DFT results

Crystal & Space group & Case & Functional & Remark & Result \\
\hline
HfNbSn$_{2}$S$_{8}$ & - & neutral antisite Hf on the Sn sublattice (site 1 of 2) in a sheet, supercell size: 36 atoms, reference: pure elements & r2SCAN+D3(BJ)-ATM & - & E$_{f}$ -3.69 eV \\
NaSrAs & F-43m & - & optB88-vdW & - & electron effective mass 0.17 mₑ \\
monoclinic MoReS$_{2}$Te$_{2}$ & Cm & - & vdW-DF-cx & - & density of electronic states g(E) within roughly 0.4 eV on either side of the Fermi level 0.250 states/eV per atom \\
PtFeO$_{2}$ & - & (11-20) slab, film thickness ~8 Å, plane indexed on the ordered lattice, Cr replacing the outermost Fe atoms & BEEF-vdW & - & E$_{vac}$ − E$_{F}$ 4.50 eV \\
NiAs-type baria & - & Lu on the Ba site, doped with 6.25% lutetium & r²SCAN & doubtful & total spin moment per cell 0.338 μB; largest local spin magnetic moment μ$_{spin}$ 0.008 μB \\
Sn3O4 & Pbam & - & r²SCAN & - & theoretical density 6.085 g/cm3; avg. NN distance r$_{NN}$ 2.106 Å; a 7.520 Å; cell parameter along the b axis 9.405 Å; c 3.242 Å; average distance from Sn to its 6 nearest neighbors 2.440 Å \\
BaNiPtP3 & P21/c & - & r²SCAN & doubtful: it includes the strain energy of another functional's geometry & energy of mixing ΔE$_{mix}$ (reference states: BaPt$_{2}$P$_{3}$ and BaNi$_{2}$P$_{3}$, both in space group P21/c) 26.85 meV atom⁻¹ \\
CoNi2Cu3Al6 & Cmmm & - & HSE06 & doubtful & ΔE$_{f}$ -0.46 eV/atom \\
orthorhombic FrAuSe & Cmcm & (100) facet, 7.3 Å thick layer & sX-LDA & - & EA 2.73 eV \\
tetragonal Ti$_{2}$TaNbN$_{4}$ & I4/mmm & (100) facet, 10.8 Å thick layer & HSE06 & - & density of electronic states g(E) within roughly 0.2 eV on either side of the Fermi level 0.327 states/eV per atom \\
monoclinic Pt$_{2}$SnSb$_{3}$ & Pm & neutral missing Pt atom (next to 4 Sb and 2 Sn), 24 atoms per supercell & r²SCAN & - & mean outward displacement of first-shell atoms from the defect site -0.065 Å; displacement d$_{max}$ of the most displaced host atom 0.149 Å \\
monoclinic SrCaLa$_{2}$Ag$_{2}$Te$_{6}$ & Pm & - & PET-OMat-S+D3(BJ) (machine-learned potential) & - & G$_{Hill}$ 20.52 GPa; Young's modulus E in the Hill approximation 52.32 GPa; largest normal-mode wavenumber at the simulation cell's Brillouin-zone center 186.0 cm^-1; energy of mixing ΔE$_{mix}$ (reference states: CaLaAgTe$_{3}$ and SrLaAgTe$_{3}$, both in space group P21/m) 2.786 meV atom⁻¹; ν (Hill average) 0.275; longitudinal acoustic velocity (polycrystalline average) 3.276 km/s \\